First-principles data

[rev-vdW-DF2] reaction Rh(EtCp)(cod)* → Rh(cyclo[C(CHCH3)CHCHCHCH])(cod)* + H* on Rh(111), cod: 1,5-cyclooctadiene: stretched C-H bond length in the TS geometry (bond breaking) = 1.43 Å, modulus of the imaginary harmonic frequency of the transition structure on a rigid slab = 786 cm⁻¹, net charge on the adsorbate at the saddle point (Bader partitioning) = 0.14 e, ZPE(TS) − ZPE(reactant state) = -0.15 eV
[rev-vdW-DF2] reaction Ru(dmpd)* + O* → Ru(CH3C(CH)CHC(CH2)CH3)* + OH* on Ru(0001), dmpd: 2,4-dimethylpentadienyl: stretched C-H bond length in the TS geometry (bond breaking) = 1.50 Å, H-O separation at the saddle point for the nascent bond = 1.18 Å, modulus of the imaginary harmonic frequency of the transition structure on a rigid slab = 1279 cm⁻¹, net charge on the adsorbate at the saddle point (Bader partitioning) = -0.70 e, ZPE(TS) − ZPE(reactant state) = -0.12 eV